DFT results

rev-vdW-DF2 run on SiH2Cl2 on Si-terminated C54-TiSi2(111) (remark: some starts fell apart, so it may be short-lived) finished: d(Si_ads–Ti_surf), shortest = 2.69 Å, shortest Si(adsorbate)–Si(surface) bond length = 2.77 Å, d(H_ads–Ti_surf), shortest = 1.81 Å, d(H_ads–Si_surf), shortest = 1.89 Å, longest Cl-Si bond length in the adsorbate = 2.12 Å, longest Si-H bond length in the adsorbate = 1.76 Å